Computed values

Crystal & Symmetry & Case & Functional & Remark & Result \\
\hline
10H-silicon carbide & P3m1, #156 & +1% uniaxial strain parallel to [1-100] & DFT (PBE) & - & energy relative to the unstrained cell 1.468 meV/atom; uniaxial stress, positive in tension 4.541 GPa \\
Ti$_{2}$VCu$_{3}$ & P3m1, #156 & at a pressure of 4 GPa & DFT-LDA & - & lattice constant a 2.548 Å; lattice constant c 13.22 Å; density 7.532 g/cm³; mean distance to the nearest neighbour 2.531 Å; shortest distance from Ti to its first shell of neighbours 2.548 Å; longest distance from Ti to its first shell of neighbours 2.802 Å \\
rock-salt TiN & Fm-3m & +1.5% shear strain between [001] and [110] & LDA (VWN) & - & density of states within about 0.2 eV of the Fermi level 0.423 states/eV per atom; mean Fermi velocity 6.997 10⁵ m/s \\
Pb$_{2}$TiTaO$_{6}$ & P4/mmm, #123 & -0.8% uniaxial strain parallel to [110] & DFT (PBE) & - & lattice constant a 4.027 Å; lattice constant c 8.101 Å; density 9.346 g/cm³; mean distance to the nearest neighbour 2.156 Å; shortest distance from Ti to its first shell of neighbours 2.013 Å; longest distance from Ti to its first shell of neighbours 2.036 Å \\
CuCo$_{2}$Ni & P4/mmm, #123 & - & MACE-MPA-0 (machine-learned potential) & - & lowest optical phonon at the zone centre (negative if imaginary) 144.9 cm⁻¹ \\
MnFeNi & Imm2, #44 & (001) in-plane biaxial strain of +2.4% & DFT (PBEsol) & doubtful: the average over energy may be far from the value at the Fermi level itself, and can even change the other way & density of states within about 0.2 eV of the Fermi level 1.510 states/eV per atom \\
ordered CaBr$_{1.5}$I$_{0.5}$ & P-6m2, #187 & same cell size and shape as Cd$_{2}$Br$_{3}$I & DFT-LDA & - & mean distance to the nearest neighbour 2.669 Å; mean distance from the Ca site to its 5 nearest neighbours 2.700 Å \\
anatase-type ZrO2 & I41/amd & - & MACE-MPA-0 (machine-learned potential) & - & energy relative to the fluorite structure -53.65 meV/atom \\